Calculated properties

We ran Quantum ESPRESSO (PBE) on a 9 µm, 2×10¹⁵ cm⁻³ doped 3C-BN drift region (remark: an upper limit) and found that its log₁₀ of the tunnelling current density Jt at the breakdown voltage is -20 A/cm².
When Ga2AsP with a thickness of 0.7 µm and a doping concentration of 5 × 10¹⁵ cm⁻³ is calculated with band-to-band tunnelling in the simulated diode, from HSE06-matched PBE bands (remark: an upper limit), the log₁₀ of the tunnelling current density Jt at the breakdown voltage is -20 A/cm².
When AlAs with a thickness of 1.5 µm and a doping concentration of 5 × 10¹⁵ cm⁻³ is calculated with VASP (PBE) (remark: an upper limit), the log₁₀ of the tunnelling current density Jt at the breakdown voltage is -20 A/cm².
When a 10 µm, 2×10¹⁵ cm⁻³ doped 3C-AlN drift region is calculated with Band-to-band tunnelling model with HSE06 gap and PBE momentum matrix elements, the log₁₀ of the tunnelling current density Jt at the breakdown voltage is -17.3 A/cm².
When a 10-µm-thick 3C-C drift layer doped to 5 × 10¹⁶ cm⁻³ is calculated with Quantum ESPRESSO (PBE) (remark: an upper limit), the log₁₀ of the tunnelling current density Jt at the breakdown voltage is -20 A/cm².
We ran VASP (mBJ) on 8 µm of 3C-SiC, doped to 2e15 cm⁻³ (remark: an upper limit) and found that its log₁₀ of the tunnelling current density Jt at the breakdown voltage is -20 A/cm².
When 9 µm of 3C-BN, doped to 2e15 cm⁻³ is calculated with Band-to-band tunnelling model with HSE06 gap and PBE momentum matrix elements (remark: an upper limit), the log₁₀ of the tunnelling current density Jt at the breakdown voltage is -20 A/cm².
We ran band-to-band tunnelling in the simulated diode, from HSE06-matched PBE bands on 0.5 µm of Ga4As3P, doped to 1e15 cm⁻³ and found that its log₁₀ of the tunnelling current density Jt at the breakdown voltage is -17.1 A/cm².